First-principles data

zinc-blende GaP [F-43m], S migration by the interstitial mechanism, path: the lowest for long-range travel, charge 0 | PBEsol (remark: not checked against measurements) | lowest principal value of the saddle's elastic dipole less the ground state's orientation average (positive if it expands the crystal): -5.2 eV | middle principal value of the saddle's elastic dipole less the ground state's orientation average (positive if it expands the crystal): 4.2 eV | highest principal value of the saddle's elastic dipole less the ground state's orientation average (positive if it expands the crystal): 5.2 eV
boron nitride [F-43m, No. 216], migration of the Al interstitial, path: the lowest for long-range travel, charge +3 | PBEsol (remark: not checked against measurements) | lowest principal value of the saddle's elastic dipole less the ground state's orientation average (positive if it expands the crystal): -19.6 eV | middle principal value of the saddle's elastic dipole less the ground state's orientation average (positive if it expands the crystal): 14.9 eV | highest principal value of the saddle's elastic dipole less the ground state's orientation average (positive if it expands the crystal): 14.9 eV
alpha-aluminum(III) oxide, migration of the Pd interstitial, path: the lowest for long-range travel, charge +2 | PBEsol (remark: a change of spin could lower the barrier; the supercell may bias an open shell's anisotropy; not checked against measurements) | lowest principal value of the saddle's elastic dipole less the ground state's orientation average (positive if it expands the crystal): -2.6 eV | middle principal value of the saddle's elastic dipole less the ground state's orientation average (positive if it expands the crystal): 8.6 eV | highest principal value of the saddle's elastic dipole less the ground state's orientation average (positive if it expands the crystal): 11.7 eV
rock salt magnesium monoxide, V(Mg)-mediated Cd(Mg) diffusion, path: the lowest for long-range travel, charge -2 | HSE06 (remark: not checked against measurements) | lowest principal value of the saddle's elastic dipole less the ground state's orientation average (positive if it expands the crystal): -1.0 eV | middle principal value of the saddle's elastic dipole less the ground state's orientation average (positive if it expands the crystal): 2.6 eV | highest principal value of the saddle's elastic dipole less the ground state's orientation average (positive if it expands the crystal): 15.6 eV
zinc blende ZnS [F-43m, No. 216], migration of the Ag interstitial, path: the lowest for long-range travel, charge +1 | r²SCAN (remark: a rival form or path lies close; an unconfirmed saddle; not checked against measurements) | lowest principal value of the saddle's elastic dipole less the ground state's orientation average (positive if it expands the crystal): -1.1 eV | middle principal value of the saddle's elastic dipole less the ground state's orientation average (positive if it expands the crystal): 3.4 eV | highest principal value of the saddle's elastic dipole less the ground state's orientation average (positive if it expands the crystal): 3.4 eV
cubic boron monoarsenide, migration of the Al interstitial, path: the lowest for long-range travel, charge +3 | HSE06 (remark: not checked against measurements) | lowest principal value of the saddle's elastic dipole less the ground state's orientation average (positive if it expands the crystal): -2.2 eV | middle principal value of the saddle's elastic dipole less the ground state's orientation average (positive if it expands the crystal): 6.8 eV | highest principal value of the saddle's elastic dipole less the ground state's orientation average (positive if it expands the crystal): 6.8 eV
wurtzite beryllium monoxide, migration of the S interstitial, path: the lowest for long-range travel along one line, charge +2 | HSE06 (remark: a rival form or path lies close; not checked against measurements) | lowest principal value of the saddle's elastic dipole less the ground state's orientation average (positive if it expands the crystal): -5.3 eV | middle principal value of the saddle's elastic dipole less the ground state's orientation average (positive if it expands the crystal): 2.5 eV | highest principal value of the saddle's elastic dipole less the ground state's orientation average (positive if it expands the crystal): 9.6 eV
cubic yttrium sesquioxide, migration of the Si interstitial, path: the lowest for long-range travel, charge 0 | PBEsol (remark: a rival form or path lies close; not checked against measurements) | lowest principal value of the saddle's elastic dipole less the ground state's orientation average (positive if it expands the crystal): -4.8 eV | middle principal value of the saddle's elastic dipole less the ground state's orientation average (positive if it expands the crystal): 1.5 eV | highest principal value of the saddle's elastic dipole less the ground state's orientation average (positive if it expands the crystal): 3.9 eV